Calculated properties

1. Sn4GeS4Se (Cm, monoclinic), neutral vacant sulfur site (site 2 of 4), 30-atom supercell: HISS calculated gap between filled and empty levels 0.000 eV